When phenakite (beryllium silicate) (temperature: 300, grain: 1000) is calculated with Boltzmann equation in r2SCAN, the κl,avg (300 K, phonon BTE, r2SCAN) is 60.85 W/m-K, the smallest eigenvalue of the κL tensor at room temperature (r2SCAN-BTE) is 50.90 W/m-K, the lattice thermal conductivity anisotropy ratio κ_max/κ_min at room temperature (BTE, r2SCAN) is 1.59, the r2SCAN Boltzmann-equation mean phonon linewidth relative to frequency at room temperature is 0.31 %, the relative coherence contribution to the lattice thermal conductivity at room temperature (BTE, r2SCAN) is 1.44 % and the orientationally averaged lattice thermal conductivity κ_lat for 1000 nm grains at room temperature from the Boltzmann transport equation with r2SCAN is 47.79 W/m-K.

When Al3Ga2La2O12Y in I41/acd, no. 142 (temperature: 300) is calculated with Boltzmann equation in r2SCAN, the κl,avg (300 K, phonon BTE, r2SCAN) is 6.91 W/m-K, the κ_lat along the lowest-conductivity axis (T = 300 K, r²SCAN) is 6.60 W/m-K, the lattice thermal conductivity anisotropy ratio κ_max/κ_min at room temperature (BTE, r2SCAN) is 1.14, the r2SCAN Boltzmann-equation mean phonon linewidth relative to frequency at room temperature is 1.59 % and the relative coherence contribution to the lattice thermal conductivity at room temperature (BTE, r2SCAN) is 10.82 %.

We ran Boltzmann equation in r2SCAN on Bi4Nb3S24Ta9 in P-62m, no. 189 (temperature: 300) and found that its κl,avg (300 K, phonon BTE, r2SCAN) is 6.91 W/m-K, its κ_lat along the lowest-conductivity axis (T = 300 K, r²SCAN) is 1.85 W/m-K, its maximum-to-minimum directional phonon thermal conductivity ratio at room temperature from the r²SCAN functional is 5.1, its mean relative phonon linewidth at room temperature (r2SCAN) is 0.7 % and its relative coherence contribution to the lattice thermal conductivity at room temperature (BTE, r2SCAN) is 2.93 %.

We ran Boltzmann equation in r2SCAN+rVV10 on Ag2ZnGeTe4 in I-4 (temperature: 300) and found that its κl,avg (300 K, phonon BTE, r2SCAN) is 1.24 W/m-K, its smallest eigenvalue of the κL tensor at room temperature (r2SCAN-BTE) is 1.19 W/m-K, its lattice thermal conductivity anisotropy ratio κ_max/κ_min at room temperature (BTE, r2SCAN) is 1.06, its r2SCAN Boltzmann-equation mean phonon linewidth relative to frequency at room temperature is 4.02 % and its relative coherence contribution to the lattice thermal conductivity at room temperature (BTE, r2SCAN) is 7.28 %.

We ran Boltzmann equation in r2SCAN on O13Pb2SnTa4 in Cm, no. 8 (temperature: 300) and found that its κl,avg (300 K, phonon BTE, r2SCAN) is 1.22 W/m-K, its smallest eigenvalue of the κL tensor at room temperature (r2SCAN-BTE) is 1.08 W/m-K, its lattice thermal conductivity anisotropy ratio κ_max/κ_min at room temperature (BTE, r2SCAN) is 1.27, its r2SCAN Boltzmann-equation mean phonon linewidth relative to frequency at room temperature is 7.36 % and its relative coherence contribution to the lattice thermal conductivity at room temperature (BTE, r2SCAN) is 47.74 %.

When Tl2Ag2HgZn3As4Se12 in C2 (temperature: 300) is calculated with Boltzmann equation in r2SCAN, the κl,avg (300 K, phonon BTE, r2SCAN) is 0.29 W/m-K, the smallest eigenvalue of the κL tensor at room temperature (r2SCAN-BTE) is 0.29 W/m-K, the lattice thermal conductivity anisotropy ratio κ_max/κ_min at room temperature (BTE, r2SCAN) is 1.02, the r2SCAN Boltzmann-equation mean phonon linewidth relative to frequency at room temperature is 5.52 % and the relative coherence contribution to the lattice thermal conductivity at room temperature (BTE, r2SCAN) is 53.62 %.

When GeSbSe in Pnna (temperature: 300) is calculated with Boltzmann equation in r2SCAN+rVV10, the κl,avg (300 K, phonon BTE, r2SCAN) is 1.91 W/m-K, the smallest eigenvalue of the κL tensor at room temperature (r2SCAN-BTE) is 0.56 W/m-K, the lattice thermal conductivity anisotropy ratio κ_max/κ_min at room temperature (BTE, r2SCAN) is 4.77, the r2SCAN Boltzmann-equation mean phonon linewidth relative to frequency at room temperature is 1.20 % and the relative coherence contribution to the lattice thermal conductivity at room temperature (BTE, r2SCAN) is 4.78 %.

We ran Boltzmann equation in r2SCAN+D4 on CdI2Sb2 in R-3m, no. 166 (temperature: 300) and found that its κl,avg (300 K, phonon BTE, r2SCAN) is 1.95 W/m-K, its smallest eigenvalue of the κL tensor at room temperature (r2SCAN-BTE) is 0.30 W/m-K, its lattice thermal conductivity anisotropy ratio κ_max/κ_min at room temperature (BTE, r2SCAN) is 9.12, its r2SCAN Boltzmann-equation mean phonon linewidth relative to frequency at room temperature is 4.01 % and its relative coherence contribution to the lattice thermal conductivity at room temperature (BTE, r2SCAN) is 3.12 %.